Calculated properties

| Formula | System | Functional | Remark | Result |
|---|---|---|---|---|
| amorphous silicon oxyfluoride (SiOF) whose F atomic fraction is 7% (represented by Si<sub>36</sub>F<sub>8</sub>O<sub>68</sub>) | reaction Si-F + HCl → Si-Cl + HF of one molecule with one Si-F bond, at one 1.58 Å bond picked for a low product, with the attacked Si bonded to 1 F and 3 O, and the leaving F to 1 Si | rev-vdW-DF2 on r²SCAN+rVV10 geometries | barely checked against measurements; the glass is a bond-switching model; probably about 0.2 eV too low, to judge by coupled cluster on molecules | energy of the transition state with respect to the separated reactants (free molecule and glass) 1.38 eV; E<sub>a</sub> (from the molecule's lowest state next to the bond) 1.76 eV |
| hydroxylated monoclinic ZrO2(-111), with 4.5 bridging OH per nm² | reaction Ru(tmm)(CO)3 → Ru(tmm)(CO)2* + CO (Ru(tmm)(CO)3 = tricarbonyl(trimethylenemethane)ruthenium) at a full inhibitor layer of aniline (bound by aniline + OH* → C6H6N* + H2O; 2.3 per nm²), 1.33 nm² cell | rev-vdW-DF2//r²SCAN+rVV10 | not checked against measurements | transition-state energy relative to the separated reactants 1.40 eV; E<sub>a</sub> from the adsorbed state 2.11 eV; change in transition-state energy on inhibition, inhibited minus uninhibited, most favourable site on each surface 0.48 eV; ΔE, separated reactants → adsorbed products 1.08 eV |
| TiN(100) (clean surface) | reaction [C4H9O3P]H* + MoCl5 → [C4H9O3P]MoCl4* + HCl at a full inhibitor layer of butylphosphonic acid (bound by BuPO3H2 → PC4H10O3* + ½ H2; 5.6 per nm²), less one molecule per cell,, 1.78 nm² cell | rev-vdW-DF2//r²SCAN+rVV10 | not checked against measurements; an unconfirmed saddle | transition-state energy relative to the separated reactants 0.10 eV |
| bare ruthenium(0001) | reaction [C4H9S]* + Hf(NEtMe)4 → NEtMe* + [C4H9S]Hf(NEtMe)3 (Hf(NEtMe)4 = tetrakis(ethylmethylamido)hafnium) at a full inhibitor layer of butanethiol (bound by BuSH → C4H9S* + ½ H2; 5.7 per nm²), 1.57 nm² cell | rev-vdW-DF2//r²SCAN+rVV10 | not checked against measurements; a surface atom is drawn up, over an unknown barrier; an inhibitor lifts off the surface, over an unknown barrier; from a constrained structure, not a true saddle | transition-state energy relative to the separated reactants 7.53 eV; E<sub>a</sub> from the adsorbed state 8.11 eV |
| amorphous Si3N4 with 4.3 NH2 and 4.3 NH per nm² | reaction N-H* + Hf(NMe2)4 → N-Hf(NMe2)3* + HNMe2 (Hf(NMe2)4 = tetrakis(dimethylamido)hafnium) at a full inhibitor layer of butanal (bound by butanal → C4H8O*; 0.9 per nm²), 1.16 nm² cell | optB88-vdW//r²SCAN+rVV10 | not checked against measurements; its edge-sharing tetrahedra may be unusually reactive; one patch of a glass that a learned potential made; the slab has a lower form | transition-state energy relative to the separated reactants -1.00 eV; E<sub>a</sub> from the adsorbed state 0.28 eV; change in transition-state energy on inhibition, inhibited minus uninhibited, most favourable site on each surface -0.06 eV; ΔE, separated reactants → adsorbed products -1.11 eV; reaction energy from the separated reactants to the separated products -1.08 eV |
| OH-terminated disordered RuO<sub>2</sub> layer on Ru(0001) at 3.8 OH/nm², modelling native ruthenium oxide | reaction Ru(tmm)(CO)3 → Ru(tmm)(CO)2* + CO (Ru(tmm)(CO)3 = tricarbonyl(trimethylenemethane)ruthenium) at a full inhibitor layer of bis(dimethylamino)dimethylsilane (bound by SiMe2(NMe2)2 + H* → SiC4H12N* + C2H7N; 1.9 per nm²), 1.57 nm² cell | r²SCAN+rVV10 | not checked against measurements; a spectator ligand has slipped on or left its metal; from a constrained structure, not a true saddle; one patch of a glass that a learned potential made; the constraint may raise the top; the true top may be higher | transition-state energy relative to the separated reactants 1.92 eV; E<sub>a</sub> from the adsorbed state 2.58 eV; change in transition-state energy on inhibition, inhibited minus uninhibited, most favourable site on each surface 1.60 eV |
| glassy SiO<sub>2</sub> | reaction Si-O + H2 → Si-H + H-O of one molecule with one Si-O bond, at one 1.65 Å bond picked for a low transition state, with the attacked Si bonded to 4 O, and the leaving O to 2 Si at an angle of 157° to the bond | rev-vdW-DF2 on r²SCAN+rVV10 geometries | barely checked against measurements; a learned potential made the glass; probably about 0.2 eV too low, to judge by coupled cluster on molecules | energy of the transition state with respect to the separated reactants (free molecule and glass) 1.98 eV; E<sub>a</sub> (from the molecule's lowest state next to the bond) 1.89 eV |
| amorphous As2Se3 | reaction As-Se + H2O → As-OH + H-Se of one molecule with one As-Se bond, mean over 3 typical bonds | r²SCAN+rVV10 | barely checked against measurements; a learned potential made the glass; probably about 0.2 eV too low, to judge by coupled cluster on molecules; at some sites the attacked bond doesn't fully break | energy of the transition state with respect to the separated reactants (free molecule and glass) 1.24 eV; E<sub>a</sub> (from the molecule's lowest state next to the bond) 1.50 eV |
| Si<sub>36</sub>N<sub>22</sub>C<sub>28</sub>H<sub>54</sub> model of a-SiCN:H at 39 at% H | reaction Si-N + HCl → Si-Cl + H-N of one molecule with one Si-N bond, mean over 3 typical bonds | rev-vdW-DF2 on r²SCAN+rVV10 geometries | barely checked against measurements; the glass is a bond-switching model; probably about 0.2 eV too low, to judge by coupled cluster on molecules; many such bonds gave no path; at some sites a higher saddle may lie on the way | energy of the transition state with respect to the separated reactants (free molecule and glass) 0.57 eV |
| a-HfO<sub>2</sub> (6.7 OH/nm²) | reaction [C2H5O]* + HfCl4 → Cl* + [C2H5O]HfCl3 at a full inhibitor layer of ethanol (bound by EtOH + OH* → C2H5O* + H2O; 5.9 per nm²), 1.19 nm² cell | r²SCAN+rVV10 | not checked against measurements; from a constrained structure, not a true saddle; one patch of a glass that a learned potential made; the top may be a constrained point on the way into the layer | transition-state energy relative to the separated reactants -0.11 eV |
| model native oxide of W: a-WO<sub>3</sub>, 4.1 OH nm⁻² | reaction O-H* + MoCl5 → O-MoCl4* + HCl at a full inhibitor layer of butylphosphonic acid (bound by BuPO3H2 + OH* → PC4H10O3* + H2O; 1.4 per nm²), 1.46 nm² cell | optB88-vdW//r²SCAN+rVV10 | not checked against measurements; from a constrained structure, not a true saddle; one patch of a glass that a learned potential made; the products lie above the transition state | transition-state energy relative to the separated reactants -0.07 eV; change in transition-state energy on inhibition, inhibited minus uninhibited, most favourable site on each surface 0.31 eV |
| bare platinum(111) | reaction Hf(NMe2)4 → C8H23HfN4* + H* (by C-H scission; Hf(NMe2)4 = tetrakis(dimethylamido)hafnium) at a full inhibitor layer of aniline (bound by aniline → aniline*; 1.8 per nm²), less one molecule per cell,, 1.67 nm² cell | rev-vdW-DF2//r²SCAN+rVV10 | not checked against measurements | transition-state energy relative to the separated reactants -1.01 eV; E<sub>a</sub> from the adsorbed state 0.94 eV; change in transition-state energy on inhibition, inhibited minus uninhibited, most favourable site on each surface 1.76 eV; ΔE, separated reactants → adsorbed products -1.54 eV |